Calculated properties

DFT (PBEsol) gives a free-standing 0.79 nm thick (0001) film of Co (P63/mmc) (4 atomic layers, with 9.6 O atoms/nm² adsorbed in an ordered layer on the top face, 300 K, current along [1-100]) (remark: not checked against measurements) a G_ball/W (ΔE_F = -0.2 eV) of 9.96 G₀/nm, a G_ball/W (ΔE_F = -0.1 eV) of 9.86 G₀/nm, a G_ball/W (ΔE_F = +0.1 eV) of 10.4 G₀/nm and a G_ball/W (ΔE_F = +0.2 eV) of 10.7 G₀/nm.
PBEsol on rescaled r2SCAN geometries gives a free-standing 2.34 nm thick (001) film of TaAs (I41md) (16 atomic layers, unlike faces with the top one Ta-terminated, 300 K, current along the less conductive in-plane <100> axis) (remark: not checked against measurements; a lower magnetic state may have been missed; the relaxation wasn't fully converged) a ballistic conductance per unit width of 8.00 G₀/nm, a ballistic conductance per unit area of 0.266 ×10¹⁵ S/m², a ballistic conductance per unit area normalised by its bulk value of 6.56, a CRTA conductivity divided by the bulk value at identical τ of 4.56 and a relative contribution of the majority spin channel to the total ballistic conductance of 54 %.
r2SCAN meta-GGA predicts that a freestanding (112) thin film (t = 0.91 nm) of titanium trialuminide (I4/mmm) (D022 structure, 4 atomic planes, 300 K, transport direction [11-1]) (remark: not checked against measurements; magnetic here, unlike the bulk, perhaps spuriously; functionals differ widely on its moments) has a ballistic conductance per unit width of 4.38 G₀/nm, a ballistic conductance per unit area of 0.371 ×10¹⁵ S/m², a ballistic conductance per unit area normalised by its bulk value of 0.719, a CRTA conductivity divided by the bulk value at identical τ of 0.464 and a relative contribution of the majority spin channel to the total ballistic conductance of 45 %.
PBEsol on rescaled r2SCAN geometries gives a freestanding (100) thin film (t = 3.15 nm) of OsAl (Pm-3m) (21-atomic-layer slab, Al termination on both surfaces, 300 K, current ∥ [011]) (remark: not checked against measurements) a G_ball/W (ΔE_F = -0.2 eV) of 52.6 G₀/nm, a G_ball/W (ΔE_F = -0.1 eV) of 49.7 G₀/nm, a G_ball/W (ΔE_F = +0.1 eV) of 43.2 G₀/nm and a G_ball/W (ΔE_F = +0.2 eV) of 39.1 G₀/nm.
RPBE on rescaled r2SCAN geometries predicts that a freestanding (110) thin film (t = 1.14 nm) of copper (Fm-3m) (9 atomic planes, ordered array of 5.5 F adatoms per nm² on the upper surface, at 300 K, current flow in the [1-10] direction) (remark: not checked against measurements) has a ballistic conductance per unit width of 13.2 G₀/nm, a ballistic conductance per unit area of 0.875 ×10¹⁵ S/m², a ballistic conductance per unit area normalised by its bulk value of 0.783, a CRTA conductivity divided by the bulk value at identical τ of 0.600 and a ballistic conductance normalized to the clean-film value in the same crystallographic direction of 0.766.
PBEsol on rescaled r2SCAN geometries predicts that a freestanding (0001) thin film (t = 1.28 nm) of tungsten monocarbide (P-6m2) (9 atomic layers, W-terminated on both sides, ordered H adlayer of 6.8 atoms/nm² on the top surface, T = 300 K, transport along [1-100]) (remark: not checked against measurements) has a ballistic conductance per unit width of 7.31 G₀/nm, a ballistic conductance per unit area of 0.445 ×10¹⁵ S/m², a ballistic conductance per unit area normalised by its bulk value of 1.47, a CRTA conductivity divided by the bulk value at identical τ of 1.23 and a ballistic conductance normalized to the clean-film value in the same crystallographic direction of 1.05.
RPBE on rescaled r2SCAN geometries gives a free-standing 0.7 nm thick (01-11) film of Ta2N (P-3m1) (9 atomic layers, both faces Ta-terminated and cut 0.18 Å above the next N layer, 300 K, current along [2-1-10]) (remark: not checked against measurements) a G_ball/W (ΔE_F = -0.2 eV) of 3.68 G₀/nm, a G_ball/W (ΔE_F = -0.1 eV) of 4.19 G₀/nm, a G_ball/W (ΔE_F = +0.1 eV) of 3.60 G₀/nm and a G_ball/W (ΔE_F = +0.2 eV) of 4.05 G₀/nm.
PBEsol on rescaled r2SCAN geometries gives a freestanding (0001) thin film (t = 3.02 nm) of molybdenum monophosphide (P-6m2) (19 atomic layers, Mo-terminated on both sides, ordered N adlayer of 5.5 atoms/nm² on the top surface, T = 300 K, transport along [11-20]) (remark: not checked against measurements) a G_ball/W (ΔE_F = -0.2 eV) of 19.7 G₀/nm, a G_ball/W (ΔE_F = -0.1 eV) of 20.4 G₀/nm, a G_ball/W (ΔE_F = +0.1 eV) of 19.3 G₀/nm and a G_ball/W (ΔE_F = +0.2 eV) of 18.3 G₀/nm.